Calculated properties

* KLi3TiSe4 [P-43m]: HSE calculated minimum direct band gap 3.55 eV
* ScAlO3 [R3c]: r²SCAN calculated minimum direct band gap 5.38 eV
* LiCrSe2 [P-3m1]: HSE calculated minimum direct band gap 2.06 eV
* WO2F2 [Cc]: r²SCAN+rVV10 calculated minimum direct band gap 3.36 eV